First-principles data

When Al6AsSb5 (C2, no. 5) is calculated with PET-MAD-S 1.6 (machine-learned potential) (remark: without LO-TO splitting), the highest zone-center phonon frequency is 345 cm-1.